Simulation summary

Calculations on a Zn atom (neighbours O at 1.92, 1.98 and 1.99 Å; nearest metal Zn at 2.70 Å; 1.83 Å from the defect) at an O vacancy (charge +1; the missing O was bonded to 1 Ga and 2 Zn; nearest metals Ga at 1.8 Å, Zn at 1.8 Å, Zn at 1.8 Å, Zn at 3.1 Å and Zn at 3.4 Å) in amorphous Ga-Zn oxide (Ga:Zn = 1:5) with LAK on r2SCAN geometries (remark: a learned potential made the glass; this form is never the stable one in HSE06) yield a s-projected atomic spin population (PAW sphere) of 0.009 electrons, an atomic p spin population (PAW sphere) of 0.009 electrons and an atomic d spin population ρ_d within the PAW radius of 0.018 electrons.

With r2SCAN meta-GGA, we obtain for Si on In's site in bixbyite In2O3 [Ia-3] (on the 8a site with 6 O neighbours at a mean 2.18 Å) a minimum Si–O interatomic distance in charge state +1 of 1.86 angstrom and a magnitude of the Si displacement from its lattice site for defect charge +1 of 0.00 angstrom.

Calculations on the reaction F* + SiMe3(NMe2) → NMe2* + SiMe3F (SiMe3(NMe2) = (dimethylamino)trimethylsilane) on amorphous Al2O3 with 7.2 F per nm² (1.11 nm² cell) with r2SCAN+rVV10 (remark: this method missed its lab check on barriers; one patch of a glass that a learned potential made; other bonds change too; the slab has a lower form) yield a ΔE‡ (from the adsorbed state) of 1.89 eV and a TS energy relative to separated reactants of -0.02 eV.

With r2SCAN with semicore states, we obtain for an O atom (bonded to 2 In and 2 Zn at 1.88 to 2.28 Å) in low-density non-crystalline InGaZnO4 (mass density 4.75 g/cm³) (melt-quench model no. 6, without defects) (remark: such values missed their lab check; a learned potential made the glass) a ¹⁷O NMR quadrupolar coupling parameter C_Q of 2.28 MHz.

Calculations on the etch step (*Ge)GeH3 + H(g) → *Ge• + GeH4(g) (H• breaking the last Ge-Ge back bond; once the site has reacted with 2 H2) on (111) surface of germanium with every outermost atom terminated by a single hydrogen atom (supercell cross-section 1.25 nm²) with rev-vdW-DF2//r2SCAN+rVV10 (remark: not checked against measurements; may include the relief of strain in an etched pit) yield a net energy change from isolated reactants to isolated products of -1.88 eV, a reaction energy ΔE_r (free reactants to adsorbed products, desorption excluded) of -2.14 eV and a desorption energy of the gas-phase product of 0.27 eV.

Calculations on the first transition state in the aqueous cleavage of the Si-O bond of SiF3-OSi(OSiH3)3 (a cluster model of SiO2) by acid hydrolysis with H3O⁺ (3 further explicit waters, etchant at 1 mol/L, associative path; at this point: Si-O forms) with ωB97M-V/SMD//B3LYP-D4 yield a Wiberg index of the scissile Si–O bond to the leaving group of 0.73, an IAO atomic charge at the Si centre of 2.09 e, an IAO charge on the leaving O of -1.01 e and a Wiberg bond order (WBO) of the forming silicon–oxygen bond of 0.22.

With r2SCAN meta-GGA, we obtain for an O atom (neighbours Ga at 1.87 Å (which has 4 O), Ga at 1.90 Å (4 O), Zn at 2.05 Å (4 O), Zn at 2.19 Å (4 O); H at 2.22 Å; 2.22 Å from the defect) at interstitial H (charge 0; as H on metal; nearest metals Zn at 1.8 Å, Zn at 1.8 Å, Ga at 2.4 Å, Ga at 2.7 Å and Zn at 3.0 Å) in amorphous In-Ga-Zn-O (In:Ga:Zn = 1:3:6) (remark: a learned potential made the glass; the structure isn't a minimum in HSE06; this form is never the stable one in HSE06) a Fermi contact coupling A_iso of ¹⁷O of -39.4 MHz, a ¹⁷O HFC tensor principal value of least magnitude of -26.7 MHz, an intermediate-magnitude principal component of the oxygen-17 hyperfine interaction of -26.8 MHz and a largest-magnitude principal value of the ¹⁷O hyperfine tensor of -64.8 MHz.

Calculations on the aqueous cleavage of the Si-O bond of Si(OH)2-O in the ring Si(OH)2O(Si(OH)2O) (a cluster model of strained SiO2) by HF with H3O⁺ (1 M pre-complexed etchant, +3 explicit H2O, associative route) with PBE0-D3(BJ)/SMD//B3LYP-D4 (remark: this method missed its lab check) yield a Gibbs free energy barrier at 25 °C (largest rise from the reactants or any preceding minimum) of 33.0 kJ mol⁻¹ and a log10 k (Eyring, per bond, k in s⁻¹, 25 °C, 1 M preassociated etchant) of 7.0.

Calculations on delta-Pd2Al3 with GGA-PBEsol (remark: not checked against measurements) yield a ballistic-limit conductance per cross-sectional area, current crossing the (0001) plane of 0.455 ×10¹⁵ S/m², a ballistic-limit conductance per cross-sectional area, current crossing the (10-10) plane of 0.566 ×10¹⁵ S/m², a ballistic-limit conductance per cross-sectional area, current crossing the (11-20) plane of 0.556 ×10¹⁵ S/m², a ballistic-limit conductance per cross-sectional area, current crossing the (10-11) plane of 0.540 ×10¹⁵ S/m² and an average Sharvin conductance per unit area over all plane orientations of 0.531 ×10¹⁵ S/m².

Calculations on S_Zr defect in a free-standing 1T-ZrS2 monolayer with dielectric-dependent range-separated hybrid r2SCAN (remark: such values missed their lab check) yield a transition level (0/2-) above E_v of 2.20 eV, a transition level (0/2-) below E_c of 0.66 eV and an absolute (0/-2) transition level (vacuum level = 0) of -5.31 eV.

Calculations on AlMe3 adsorbed on bare Cu2O(111) (coverage 0.81 per nm², intact) with rev-vdW-DF2//r2SCAN+rVV10 (remark: not checked against measurements; counts from the monomer, though the vapour can be largely dimers; at best metastable, as a reacted form is lower in r2SCAN+rVV10) yield an energy of adsorption, negative when adsorption is favorable of -2.08 eV.

Calculations on the gas-phase reaction SnH3Cl → SnH2 + HCl with transition-state theory on CCSD(T)//PBE0-D3(BJ) (remark: not checked against measurements) yield a log10 of the HPL rate constant k∞ in s⁻¹ at 200 °C of -8.3, a log10 of the HPL rate constant k∞ in s⁻¹ at 300 °C of -4.4 and a log10 of the HPL rate constant k∞ in s⁻¹ at 400 °C of -1.6.